Computed values

HISS run on monoclinic HfO₂, substitutional Sr impurity at the Hf site neighboring an O vacancy defect (Sr_Hf–Vac_O), O site surrounded by 3 Hf atoms averaging 2.08 Å away, m_tot(q = +1) = 1 μB, m_tot(q = 0) = 0 μB (remark: one charge is never the lowest (negative U); such values missed their lab check) finished: vertical PL energy, conduction band electron captured by the defect at q = +1 = 4.07 eV
HSE run on 3C-SiC (F-43m), Zn on Si's site, net spin 1 μB at charge -1 and 0 μB at charge -2 (remark: such energies were too low in their lab check) finished: vertical PL energy, conduction band electron captured by the defect at q = -1 = 0.49 eV, vertical photoionisation energy for electron release from charge state -2 = 1.24 eV, vertical transition energy for radiative hole capture, initial charge state -2 = 0.98 eV, vertical valence-band-to-defect transition energy, initial charge -1 = 1.73 eV
DD-r2SCAN run on α-Al₂O₃, substitutional C impurity at the Al site neighboring an O vacancy defect (C_Al–Vac_O), spin state with total moment 1 μB for defect charge 0 and 2 μB for defect charge -1 (remark: it has rearranged away from the named sites; one charge is never the lowest (negative U); the same atoms are lower as another defect; such values missed their lab check) finished: vertical PL energy, conduction band electron captured by the defect at q = 0 = 0.71 eV, vertical photoionisation energy for electron release from charge state -1 = 6.97 eV, vertical transition energy for radiative hole capture, initial charge state -1 = 3.18 eV, vertical valence-band-to-defect transition energy, initial charge 0 = 9.44 eV
r²SCAN run on β-Ga2O3 (C2/m), Ca on Ga's site next to a vacancy of O, on the Ga site with 6 O neighbours at a mean 2.00 Å and the O site with 3 Ga neighbours at a mean 1.87 Å, net spin 1 μB at charge 0 and 0 μB at charge -1, in a metastable form at charge 0 (remark: one charge is never the lowest (negative U); the host also self-traps holes; such energies were too low in their lab check) finished: vertical transition energy for radiative hole capture, initial charge state -1 = 0.26 eV, vertical valence-band-to-defect transition energy, initial charge 0 = 2.74 eV
HISS run on α-quartz GeO₂ (#152), substitutional N impurity at the O site (N_O), μ_tot(q = +2) = 1 μB, μ_tot(q = +1) = 2 μB, q = +1 in a metastable atomic configuration (remark: it has rearranged away from the named sites; the same atoms are lower as another defect; a lower electronic state was found; such values missed their lab check) finished: vertical PL energy, conduction band electron captured by the defect at q = +2 = 1.25 eV, vertical photoionisation energy for electron release from charge state +1 = 5.64 eV, vertical transition energy for radiative hole capture, initial charge state +1 = 1.27 eV, vertical valence-band-to-defect transition energy, initial charge +2 = 5.67 eV
HISS run on AlN, N self-interstitial (Nᵢ), spin state with total moment 2 μB for defect charge +1 and 1 μB for defect charge 0 (remark: such values missed their lab check) finished: vertical PL energy, conduction band electron captured by the defect at q = +1 = 2.66 eV, vertical photoionisation energy for electron release from charge state 0 = 5.39 eV, vertical transition energy for radiative hole capture, initial charge state 0 = 1.23 eV, vertical valence-band-to-defect transition energy, initial charge +1 = 3.95 eV
HISS run on AsGa, substitutional Be impurity at the Ga site neighboring an As vacancy defect (Be_Ga–Vac_As), spin state with total moment 0 μB for defect charge +2 and 1 μB for defect charge +1 (remark: one charge is never the lowest (negative U); such values missed their lab check) finished: vertical PL energy, conduction band electron captured by the defect at q = +2 = 0.64 eV, vertical photoionisation energy for electron release from charge state +1 = 1.46 eV, vertical transition energy for radiative hole capture, initial charge state +1 = 0.26 eV, vertical valence-band-to-defect transition energy, initial charge +2 = 1.07 eV
DD-r2SCAN run on diamond (C), substitutional O atom neighboring a monovacancy (O_C–Vac_C), spin state with total moment 1 μB for defect charge +1 and 2 μB for defect charge 0 (remark: may be a broken-symmetry spin state; such values missed their lab check) finished: vertical PL energy, conduction band electron captured by the defect at q = +1 = 3.57 eV, vertical photoionisation energy for electron release from charge state 0 = 3.80 eV, vertical transition energy for radiative hole capture, initial charge state 0 = 1.79 eV, vertical valence-band-to-defect transition energy, initial charge +1 = 2.01 eV
HISS run on wurtzite GaN (P63mc), Cd on Ga's site next to Cd on Ga's site, net spin 2 μB at charge 0 and 1 μB at charge -1 (remark: such values missed their lab check) finished: vertical PL energy, conduction band electron captured by the defect at q = 0 = 2.82 eV, vertical photoionisation energy for electron release from charge state -1 = 3.91 eV, vertical transition energy for radiative hole capture, initial charge state -1 = 0.15 eV, vertical valence-band-to-defect transition energy, initial charge 0 = 1.24 eV
r²SCAN run on HfZrO4 (Pc), F on O's site next to interstitial H, on the O site with 1 Hf + 2 Zr neighbours at a mean 2.11 Å, net spin 0 μB at charge 0 and 1 μB at charge -1 (remark: one charge is never the lowest (negative U); the host also self-traps holes; such energies were too low in their lab check) finished: vertical transition energy for radiative hole capture, initial charge state -1 = 3.37 eV
HSE run on c-AsB, substitutional Fe impurity at the B site (Fe_B), spin state with total moment 5 μB for defect charge 0 and 4 μB for defect charge -1 (remark: the spin is unsure; such energies were too low in their lab check) finished: vertical PL energy, conduction band electron captured by the defect at q = 0 = 1.24 eV, vertical photoionisation energy for electron release from charge state -1 = 1.32 eV, vertical transition energy for radiative hole capture, initial charge state -1 = 0.51 eV, vertical valence-band-to-defect transition energy, initial charge 0 = 0.59 eV
HISS run on GaP, substitutional Hg impurity at the Ga site (Hg_Ga), spin state with total moment 1 μB for defect charge 0 and 0 μB for defect charge -1 (remark: such values missed their lab check) finished: vertical PL energy, conduction band electron captured by the defect at q = 0 = 2.15 eV, vertical valence-band-to-defect transition energy, initial charge 0 = 0.39 eV
DD-r2SCAN run on m-O₂Zr, substitutional Pd impurity at the Zr site (Pd_Zr), μ_tot(q = +2) = 2 μB, μ_tot(q = +1) = 1 μB, q = +1 in a metastable atomic configuration (remark: the same atoms are lower as another defect; such values missed their lab check) finished: vertical PL energy, conduction band electron captured by the defect at q = +2 = 4.19 eV
HSE run on beta-N₄Si₃, substitutional C impurity at the Si site neighboring a substitutional Ti impurity at the Si site (C_Si–Ti_Si), μ_tot(q = +1) = 1 μB, μ_tot(q = 0) = 0 μB, q = 0 in a metastable atomic configuration (remark: such energies were too low in their lab check) finished: vertical PL energy, conduction band electron captured by the defect at q = +1 = 3.69 eV, vertical photoionisation energy for electron release from charge state 0 = 5.51 eV, vertical transition energy for radiative hole capture, initial charge state 0 = 0.26 eV, vertical valence-band-to-defect transition energy, initial charge +1 = 2.08 eV
DD-r2SCAN run on Ge, substitutional As atom neighboring a monovacancy (As_Ge–Vac_Ge), spin state with total moment 1 μB for defect charge 0 and 0 μB for defect charge -1 (remark: the spin is unsure; depends on the cell's size; such values missed their lab check) finished: vertical PL energy, conduction band electron captured by the defect at q = 0 = 0.45 eV, vertical photoionisation energy for electron release from charge state -1 = 0.59 eV, vertical transition energy for radiative hole capture, initial charge state -1 = 0.11 eV, vertical valence-band-to-defect transition energy, initial charge 0 = 0.25 eV
HISS run on InGaZnO4 (P2/m), Si on Ga's site next to a vacancy of In, with its cations ordered, on the In site with 6 O neighbours at a mean 2.19 Å, net spin 2 μB at charge 0 and 1 μB at charge -1 (remark: one charge is never the lowest (negative U); the same atoms are lower as another defect; such values missed their lab check) finished: vertical PL energy, conduction band electron captured by the defect at q = 0 = 1.07 eV, vertical photoionisation energy for electron release from charge state -1 = 3.71 eV, vertical transition energy for radiative hole capture, initial charge state -1 = 0.33 eV, vertical valence-band-to-defect transition energy, initial charge 0 = 2.97 eV
DD-r2SCAN run on GaSb, substitutional Ti impurity at the Ga site (Ti_Ga), spin state with total moment 1 μB for defect charge 0 and 2 μB for defect charge -1 (remark: such values missed their lab check) finished: vertical PL energy, conduction band electron captured by the defect at q = 0 = 0.18 eV, vertical photoionisation energy for electron release from charge state -1 = 0.28 eV, vertical transition energy for radiative hole capture, initial charge state -1 = 0.42 eV, vertical valence-band-to-defect transition energy, initial charge 0 = 0.52 eV
HSE run on rutile O₂Sn (#136), substitutional Ga impurity at the Sn site (Ga_Sn), spin state with total moment 1 μB for defect charge 0 and 0 μB for defect charge -1 (remark: such energies were too low in their lab check) finished: vertical PL energy, conduction band electron captured by the defect at q = 0 = 0.90 eV, vertical valence-band-to-defect transition energy, initial charge 0 = 1.96 eV
DD-r2SCAN run on cubic BN (#216), substitutional Ni impurity at the B site (Ni_B), spin state with total moment 3 μB for defect charge 0 and 2 μB for defect charge -1 (remark: such values missed their lab check) finished: vertical PL energy, conduction band electron captured by the defect at q = 0 = 3.17 eV, vertical photoionisation energy for electron release from charge state -1 = 4.16 eV, vertical transition energy for radiative hole capture, initial charge state -1 = 2.52 eV, vertical valence-band-to-defect transition energy, initial charge 0 = 3.51 eV
HSE run on Si, substitutional Te atom neighboring interstitial O (Te_Si–Oᵢ), spin state with total moment 1 μB for defect charge +1 and 0 μB for defect charge 0 (remark: depends on the cell's size; such energies were too low in their lab check) finished: vertical PL energy, conduction band electron captured by the defect at q = +1 = 0.09 eV, vertical photoionisation energy for electron release from charge state 0 = 0.11 eV, vertical transition energy for radiative hole capture, initial charge state 0 = 1.03 eV, vertical valence-band-to-defect transition energy, initial charge +1 = 1.05 eV
HISS run on MgO, substitutional C impurity at the O site (C_O), spin state with total moment 2 μB for defect charge +2 and 3 μB for defect charge +1 (remark: one charge is never the lowest (negative U); a lower electronic state was found; such values missed their lab check) finished: vertical PL energy, conduction band electron captured by the defect at q = +2 = 0.80 eV, vertical valence-band-to-defect transition energy, initial charge +2 = 7.01 eV
r²SCAN run on AlAs, substitutional Ge impurity at the Al site (Ge_Al), spin state with total moment 0 μB for defect charge +1 and 1 μB for defect charge 0 (remark: such energies were too low in their lab check) finished: vertical PL energy, conduction band electron captured by the defect at q = +1 = 0.05 eV, vertical photoionisation energy for electron release from charge state 0 = 0.45 eV, vertical transition energy for radiative hole capture, initial charge state 0 = 1.36 eV, vertical valence-band-to-defect transition energy, initial charge +1 = 1.76 eV
r²SCAN run on bixbyite O₃Y₂, substitutional Fe impurity at the Y site (Fe_Y), Y site surrounded by 6 O atoms averaging 2.28 Å away, m_tot(q = 0) = 5 μB, m_tot(q = -1) = 4 μB (remark: such energies were too low in their lab check) finished: vertical PL energy, conduction band electron captured by the defect at q = 0 = 0.67 eV, vertical photoionisation energy for electron release from charge state -1 = 2.82 eV
r²SCAN run on OZn, substitutional In impurity at the Zn site neighboring a Zn vacancy defect (In_Zn–Vac_Zn), spin state with total moment 1 μB for defect charge 0 and 0 μB for defect charge -1 (remark: such energies were too low in their lab check) finished: vertical PL energy, conduction band electron captured by the defect at q = 0 = 0.70 eV, vertical photoionisation energy for electron release from charge state -1 = 1.25 eV, vertical valence-band-to-defect transition energy, initial charge 0 = 0.56 eV